{"formula": "amorphous SiO2 surface with an OH density of 4.1 nm⁻²", "case": "reaction O-[C4H12NSi]* + Hf(NMe2)4 → O-Hf(NMe2)3* + [C4H12NSi]NMe2 (Hf(NMe2)4 = tetrakis(dimethylamido)hafnium) at a full inhibitor layer of bis(dimethylamino)dimethylsilane (bound by SiMe2(NMe2)2 + H* → SiC4H12N* + C2H7N; 2.1 per nm²), A = 1.45 nm², P = 10 Pa", "xc": "transition-state theory on HSE06-D3(BJ)//r²SCAN+rVV10", "remark": "not checked against measurements; one patch of a glass that a learned potential made; the slab has a lower form; with estimated vibrations", "log10(net TOF / s⁻¹) at 150 °C, without competing reactions": -22.5, "log10(net TOF / s⁻¹) at 250 °C, without competing reactions": -19.0, "log10(net TOF / s⁻¹) at 350 °C, without competing reactions": -16.6}